Formula	Case	Theory	Carbon-13 contact hyperfine coupling [MHz]	Dipolar ¹³C hyperfine coupling constant T (A∥ = a_iso + 2T) [MHz]	net unpaired spin inside the atomic Voronoi polyhedron [electrons]	s contribution to the site's PAW-sphere spin magnetisation [electrons]	p-projected spin magnetization within the atom's PAW sphere [electrons]
cubic diamond (carbon)	O-vacancy pair (OC–VC), charge -2, spin 1, about Cs symmetry, nucleus: C with 4 C at 1.54 to 1.55 Å, 4.42 Å from the atom with the most spin, mean of 2 alike	HSE06	13.6	1.69	0.026	0.004	0.016